Simulation summary

alpha-Li2IrO3 (space group C2/m), (010) surface, 4.2 Å film
functional: r²SCAN+rVV10
vacuum work function: 4.4 eV

AuAg (space group P-3m1), (10-11) surface, 9.6 Å film
functional: GGA-PBEsol
vacuum work function: 4.9 eV

Hf3TaNb2C6 (space group No. 12), (010) surface, 14.4 Å thick layer
functional: GGA-PBEsol
vacuum work function: 3.7 eV

Ti6O (space group No. 65), (010) surface, 12.2 Å thick layer
functional: GGA-PBEsol
vacuum work function: 3.6 eV